DFT results

According to r2SCAN, the (0001) facet of intermetallic Mg2PtZn3 [R-3m, no. 166] (outermost layer a half layer of Zn, subsurface Mg) has an E_vac − E_F of 4.14 eV.
At the HSE06 level, the (110) facet of calcium fluorotitanate [Fm-3m, no. 225] (outermost layer 2 F, subsurface CaTiF2, from the bulk band edges) shows an ionization energy of 11.04 eV.